Calculated properties

formula	case	functional	remark	E_t − E_v (+1/0), 4H-SiC [eV]
N_C defect near the polar-face SiO₂/4H-SiC interface	1.5 Å from the SiO₂/4H-SiC(0001) interface (Si face, interface 1), on the SiC side, site bonded to 4 Si	TASK	one site in one model; the same calculation in HSE06 missed its lab check	2.86